Calculated properties

According to r2SCAN+rVV10, an unsupported (110) nanosheet comprising 8 cationic layers of m-Hf<sub>0.5</sub>Zr<sub>0.5</sub>O<sub>2</sub> (P21/c) (alternating Hf and Zr planes, 1 O replaced by NH per 38 Å² cell on each surface) (remark: not checked against measurements; sensitive to the arrangement of H) has a bulk-referenced out-of-plane strain between cation planes 7 and 8 (labeled from the higher-vacuum-level side) of -14.8 %. At the r2SCAN+rVV10 level, a free-standing (011) slab of polar orthorhombic (Pca21) ZrO<sub>2</sub> with 8 cation layers (polar c axis, in-plane lattice parameters relaxed, as-cut surface areas, clean surfaces, faces labeled by the as-cut polarization) (remark: this method missed its lab check; the film left that phase as it relaxed, and what it became depends on the search) shows a relative change in interlayer spacing from the bulk value for cation layers 7 and 8 (layer 1 at the positive face of the polarisation) of -38.9 %.